First-principles data

With hybrid DFT (HSE06), we obtain for the (110) surface plane of InAlP2 (#122) (slab thickness = 4.0 Å) an electron affinity of 3.4 eV.

With DFT (r2SCAN), we obtain for the (10-10) surface of CsK2At3 (P-3m1) (13.5 Å film) an electron affinity of 1.9 eV.

Calculations on the (100) surface plane of KHBr2 (#140) (slab thickness = 10.9 Å) with HISS+SOC yield an electron affinity of 1.7 eV.

Calculations on the (10-10) surface of Pb3SnS4 (R-3m) (3.6 Å film) with DFT (r2SCAN) yield an electron affinity of 3.7 eV.

With hybrid DFT (HSE06), we obtain for the (010) surface plane of Y2BiSbO8 (#65) (slab thickness = 7.2 Å) an electron affinity of 6.0 eV.

Calculations on an ultrathin sheet of ZrS2IBr (#2) (1 ML) with r2SCAN+D3(BJ) yield an electron affinity of 4.5 eV.

With HISS, we obtain for a sheet of SrS2O6 an electron affinity of 1.7 eV.

Calculations on the (11-20) surface plane of KCdSbCl6 (#149) (slab thickness = 13.7 Å) with DFT (r2SCAN) yield an electron affinity of 3.2 eV.

With r2SCAN+D3(BJ)+SOC, we obtain for an ultrathin sheet of CdClI (#11) (2-layer) an electron affinity of 3.4 eV.

With DFT (LDA), we obtain for the (100) surface plane of CdZn4S5 (#44) (slab thickness = 5.8 Å) an electron affinity of 4.1 eV.

Calculations on a sheet of HfZrVS6 (Cm) (2 layers) with r2SCAN+D3(BJ) (remark: doubtful) yield an electron affinity of 6.1 eV.

Calculations on the (100) surface plane of anti-K2NiF4-type K4OBr2 (slab thickness = 7.7 Å) with hybrid DFT (HSE06) yield an electron affinity of 1.5 eV.